Simulation summary

BaIr2Ru (R3m)
functional: PBEsol
ΔHf: 0.2 eV/atom

Si3H12GaN (No. 160)
functional: vdW-DF2
average electron effective mass: 1.06 m_0

CdGa2SnAs4 (I-42m)
functional: HISS
average volume per atom: 25 Å^3/atom

ordered Ge0.25Si0.75 (No. 187)
functional: PBEsol on HSE06 bands+SOC
remark: doubtful
300 K hole mobility μp, avg. over crystal directions: 3382 cm² V⁻¹ s⁻¹
hole mobility within the (001) plane at 300 K: 4336 cm² V⁻¹ s⁻¹
⟨μh⟩ in the strained plane (300 K): 4336 cm² V⁻¹ s⁻¹

BaIrPdO6 (No. 149)
functional: MACE-MPA-0 (machine-learned potential)
wavenumber of the lowest-lying optical phonon at the Brillouin zone centre (negative if imaginary): 82.06 cm⁻¹

Cd3Zn4S7 (R3m)
functional: GW (G₀W₀@r²SCAN)
calculated smallest direct gap: 2.490 eV

ordered HgS0.75Te0.25 (No. 115), on the lattice of Cd4S3Te
functional: r²SCAN
average nearest-neighbor distance: 2.593 Å
⟨d⟩ from the Hg site to its 4 NNs: 2.621 Å

RbBa2TaO5 (No. 71)
functional: PBEsol
wavenumber of the lowest-lying optical phonon at the Brillouin zone centre (negative if imaginary): 52.84 cm⁻¹
mean electronic dielectric constant ε∞: 4.229
average κL at 300 K: 3.115 W m⁻¹ K⁻¹
directionally averaged lattice thermal conductivity at 300 K without isotope scattering: 3.122 W m⁻¹ K⁻¹
n∞ (orientational average): 2.056

HfZrInAl (No. 99)
functional: PET-OMat-S (machine-learned potential)
incompressibility: 97 GPa

niobium diphosphide (NbP2) (No. 12), +1% biaxial strain in the (001) plane, other dimensions held
functional: HSEsol
calculated band gap Eg: 0.0 eV

PtCu3 (R-3m), on the lattice of PtNi3
functional: HSE06
calculated band gap Eg: 0.0 eV
measured: unstrained PtCu3 (disordered fcc (A1), Fm-3m): band gap = 0 eV (metallic, no gap)

Sc4ZrC4 (No. 87)
functional: SevenNet-0 (machine-learned potential)
remark: without LO-TO splitting
ω_max(Γ): 622 cm⁻¹

TiFe3Al2 (No. 123)
functional: PET-OMat-S (machine-learned potential)
C44: 97.32 GPa
ν (Hill average): 0.273
aggregate compressional wave velocity VP: 6.730 km/s
S-wave velocity of the polycrystalline material: 3.760 km/s
Debye temperature from elastic constants: 540.0 K

Ba2OsBiO6 (No. 148)
functional: r²SCAN+rVV10
remark: not the ground state
average volume per atom: 15 Å^3/atom

MgAgAsO4 (No. 63)
functional: HSE06
average volume per atom: 12 Å^3/atom

PdGaO2 (No. 194)
functional: r²SCAN
phonon-limited in-plane resistivity ρab at 300 K: 3.843 μΩ-cm
ρph(300 K) along c: 77.23 μΩ-cm
electron-phonon coupling strength λ: 0.079
electron mean free path λ (300 K): 45.35 nm

tetragonal SRO (No. 140), +2% uniaxial strain along [001]
functional: AM05
magnetic moment per atom: 0.3 μ_B/atom
measured: unstrained SrRuO3 (orthorhombic perovskite, Pnma): saturation moment per atom = 0.28 μB

Ni3Au3Pd2 (No. 21)
functional: EAM (force field)
Hill shear modulus: 37.03 GPa
VRH-averaged elastic modulus E: 103.0 GPa
maximum zone-centre vibrational frequency of the computational cell: 199.4 cm⁻¹
mixing enthalpy with respect to I4/mmm Ni3Pd and I4/mmm Au3Pd: -13.85 meV atom⁻¹
ν (Hill average): 0.390
aggregate compressional wave velocity VP: 3.814 km/s

Li3ErBi2 (No. 164)
functional: PET-OMat-S (machine-learned potential)
incompressibility: 38 GPa

La2PdSi3 (No. 25), +1% biaxial strain in the (001) plane
functional: PET-MAD-S 1.6 (machine-learned potential)
wavenumber of the lowest-lying optical phonon at the Brillouin zone centre (negative if imaginary): 72.30 cm⁻¹

Sr4Zn (No. 87)
functional: PBEsol
incompressibility: 15 GPa

GST124 (GeSb2Te4) (No. 160)
functional: rVV10
ΔHf: -0.1 eV/atom
measured: GeSb2Te4 (layered tetradymite-like, R-3m): formation enthalpy = -79.14 kJ/mol (298 K, silver-saturated, extrapolated from 455-505 K, EMF of galvanic cells)

BaSrLa4Zn2O10 (I422)
functional: PBEsol
static k value: 56

ZrAl (No. 123)
functional: r²SCAN
average volume per atom: 19 Å^3/atom

Rb3K2AgSb2 (R-3m)
functional: revPBE0
calculated band gap Eg: 1.9 eV

La2AgSn3 (No. 8)
functional: SG4
ΔHf: -0.7 eV/atom

Zr2NbC3 (No. 139)
functional: PET-OMat-S (machine-learned potential)
ΔHf: -0.8 eV/atom

BeZn3Te4 (P3m1)
functional: HSE06
calculated smallest direct gap: 2.548 eV

In4GaAlP2As4 (P1)
functional: HSE06
ρ_calc: 4.976 g/cm3
average nearest-neighbor distance: 2.481 Å
cell parameter a: 7.196 Å
b lattice parameter: 7.197 Å
unit-cell parameter c: 7.974 Å
average distance d_avg from Ga to the 4 nearest atoms: 2.446 Å

MgCuO2 (No. 67)
functional: OFR2
remark: doubtful: it includes the strain energy of another functional's geometry
ΔHf: -1.7 eV/atom

GeBiO2I (No. 107)
functional: AM05
wavenumber of the lowest-lying optical phonon at the Brillouin zone centre (negative if imaginary): -108.6 cm⁻¹

InGa2N3 (Imm2)
functional: PBEsol
remark: without LO-TO splitting
ω_max(Γ): 649 cm⁻¹